Calculated properties

bare noncrystalline HfO2, (cyclopentadienyl)tris(dimethylamido)hafnium adsorbed, 1.19 nm² surface unit cell | transition-state theory on HSE06-D3(BJ)//r2SCAN+rVV10 (remark: not checked against measurements; crowded by its periodic images; one patch of a glass that a learned potential made) | Arrhenius activation energy of molecular desorption (250 °C) 3.20 eV | log10 of the rate constant of molecular desorption in s⁻¹ (150 °C) -14.3 | log10 of the rate constant of molecular desorption in s⁻¹ (250 °C) -7.0 | log10 of the rate constant of molecular desorption in s⁻¹ (350 °C) -2.1 | log10 of the rate constant of molecular desorption in s⁻¹ (450 °C) 1.5
clean TiN(100) surface, reaction [C4H9S]* + AlHMe2 → Me* + [C4H9S]AlHMe (AlHMe2 = hydridodimethylaluminium) at a full inhibitor layer of butanethiol (bound by BuSH → C4H9S* + ½ H2; 5.6 per nm²), less one molecule per cell,, 1.78 nm² surface unit cell | optB88-vdW//r2SCAN+rVV10 (remark: not checked against measurements; other bonds change too; the reference layer relaxed to a lower form) | reaction energy (from the separated reactants to the separated products) 0.98 eV
clean W(110) surface, reaction C4H9S* + H2O → BuSH + OH* at a full inhibitor layer of butanethiol (bound by BuSH → C4H9S* + ½ H2; 6.1 per nm²), 1.48 nm² surface unit cell | RPBE//r2SCAN+rVV10 (remark: r2SCAN+rVV10 missed its lab check on layers' densities and losses) | transition-state energy (relative to the separated reactants) 1.41 eV | reaction energy (from the separated reactants to the adsorbed products) 1.25 eV | reaction energy (from the separated reactants to the separated products) -0.16 eV | desorption energy of the gaseous product -1.42 eV
amorphous SiO2 film surface with an areal OH density of 4.1/nm², reaction O-H* + RuCpEt(CO)2 → O-Ru(C5H5)(CO)2* + C2H6 (RuCpEt(CO)2 = dicarbonyl(cyclopentadienyl)(ethyl)ruthenium) at a full inhibitor layer of acetic acid (bound by AcOH + OH* → C2H3O2* + H2O; 3.4 per nm²), supercell area 1.45 nm², p_gas = 10 Pa | transition-state theory on r2SCAN+rVV10 (remark: not checked against measurements; a higher saddle may lie on the way; a spectator ligand has slipped on or left its metal; an unconfirmed saddle; one patch of a glass that a learned potential made; the slab has a lower form; with estimated vibrations) | log10 of the prefactor of the reaction from the adsorbed state in s⁻¹ (250 °C) 12.8 | log10 of the rate constant of the reaction from the adsorbed state in s⁻¹ (250 °C) -17.6